Calculated properties

According to DD-r²SCAN, Zn on Hf's site in HfZrO4 in Pc (net spin 1 μB at charge -1 and 0 μB at charge -2) (remark: one charge is never the lowest (negative U); the host also self-traps holes; such values missed their lab check) has a vertical emission energy if radiative (hole capture at charge -2) of 0.28 eV and a vertical photoionization energy (hole release from charge -1) of 2.92 eV.
According to HISS, Ta$_{Al}$ in alpha-Al$_{2}$O$_{3}$ in R$\bar{3}$c (net magnetization 2 μB (q = 0), 3 μB (q = -1)) (remark: such values missed their lab check) has a vertical emission energy if radiative (electron capture at charge 0) of 0.82 eV, a vertical photoionization energy (electron release from charge -1) of 3.11 eV, a vertical emission energy if radiative (hole capture at charge -1) of 6.33 eV and a vertical photoionization energy (hole release from charge 0) of 8.62 eV.
According to HISS, V$_{Hf}$–H$_{i}$ in monoclinic HfO$_{2}$ in P2$_{1}$/c (M$_{tot}$ = 0 μ_B at q = +1, M$_{tot}$ = 1 μ_B at q = 0, metastable state at q = +1) (remark: may be a broken-symmetry spin state; such values missed their lab check) has a vertical emission energy if radiative (electron capture at charge +1) of 4.51 eV.
At the DFT-HSE06 level, Mg$_{Si}$–Si$_{N}$ in beta-Si$_{3}$N$_{4}$ (at the N site with 3 Si neighbors (average distance 1.73 Å), spin moment 1 μB in the 0 charge state and 0 μB in the -1 charge state, with the 0 charge state in a metastable structure) (remark: it has rearranged away from the named sites; such energies were too low in their lab check) shows a vertical emission energy if radiative (electron capture at charge 0) of 1.25 eV, a vertical photoionization energy (electron release from charge -1) of 3.31 eV, a vertical emission energy if radiative (hole capture at charge -1) of 2.45 eV and a vertical photoionization energy (hole release from charge 0) of 4.52 eV.
According to DFT-r2SCAN, Ga$_{Si}$–V$_{Si}$ in 4H-SiC (hh configuration (hexagonal Si site + hexagonal Si site), total magnetic moment 1 μB for q = 0 and 2 μB for q = -1, metastable configuration for q = -1) (remark: the same atoms are lower as another defect; may be a broken-symmetry spin state; the spin is unsure; the pair isn't bound at some charges; such energies were too low in their lab check) has a vertical emission energy if radiative (electron capture at charge 0) of 1.93 eV, a vertical photoionization energy (electron release from charge -1) of 2.36 eV, a vertical emission energy if radiative (hole capture at charge -1) of 0.25 eV and a vertical photoionization energy (hole release from charge 0) of 0.68 eV.
At the DD-r²SCAN level, Ta$_{Ga}$ in GaAs (net magnetization 1 μB (q = +1), 2 μB (q = 0)) (remark: such values missed their lab check) shows a vertical emission energy if radiative (electron capture at charge +1) of 0.74 eV, a vertical photoionization energy (electron release from charge 0) of 0.93 eV, a vertical emission energy if radiative (hole capture at charge 0) of 0.42 eV and a vertical photoionization energy (hole release from charge +1) of 0.61 eV.
At the HISS level, C$_{O}$ in monoclinic ZrO$_{2}$ (at the O site with 4 Zr neighbors (average distance 2.21 Å), spin moment 0 μB in the 0 charge state and 1 μB in the -1 charge state, with the 0 charge state in a metastable structure) (remark: one charge is never the lowest (negative U); a lower electronic state was found; the host also self-traps holes; such values missed their lab check) shows a vertical emission energy if radiative (hole capture at charge -1) of 1.30 eV.
At the DD-r²SCAN level, Hg$_{Ge}$ in tetragonal GeO$_{2}$ (net magnetization 1 μB (q = -1), 0 μB (q = -2)) (remark: such values missed their lab check) shows a vertical emission energy if radiative (electron capture at charge -1) of 1.04 eV, a vertical photoionization energy (electron release from charge -2) of 3.02 eV, a vertical emission energy if radiative (hole capture at charge -2) of 1.98 eV and a vertical photoionization energy (hole release from charge -1) of 3.96 eV.
According to DFT-r2SCAN, Al$_{Si}$–Se$_{Si}$ in Si (net magnetization 0 μB (q = +1), 1 μB (q = 0)) (remark: such energies were too low in their lab check) has a vertical emission energy if radiative (electron capture at charge +1) of 0.15 eV, a vertical photoionization energy (electron release from charge 0) of 0.22 eV, a vertical emission energy if radiative (hole capture at charge 0) of 0.55 eV and a vertical photoionization energy (hole release from charge +1) of 0.63 eV.
At the DD-r²SCAN level, V$_{Ga}$–H$_{i}$ in beta-Ga$_{2}$O$_{3}$ in C2/m (on Ga bonded to 4 O at 1.84 Å on average, magnetization 2 μB per cell at charge +2 and 1 μB per cell at charge +1) (remark: the same atoms are lower as another defect; such values missed their lab check) shows a vertical emission energy if radiative (electron capture at charge +2) of 1.00 eV and a vertical photoionization energy (electron release from charge +1) of 5.34 eV.
At the DD-r²SCAN level, F$_{O}$–Mg$_{Si}$ in α-quartz SiO$_{2}$ in P3$_{2}$21 (net magnetization 1 μB (q = +2), 0 μB (q = +1)) (remark: it has rearranged away from the named sites; such values missed their lab check) shows a vertical emission energy if radiative (electron capture at charge +2) of 6.53 eV, a vertical photoionization energy (electron release from charge +1) of 9.95 eV, a vertical emission energy if radiative (hole capture at charge +1) of 0.63 eV and a vertical photoionization energy (hole release from charge +2) of 4.05 eV.
At the DFT-r2SCAN level, N on O's site in hexagonal La2O3 in P-3m1 (net spin 2 μB at charge +3 and 1 μB at charge +2) (remark: one charge is never the lowest (negative U); such energies were too low in their lab check) shows a vertical emission energy if radiative (electron capture at charge +3) of 2.17 eV.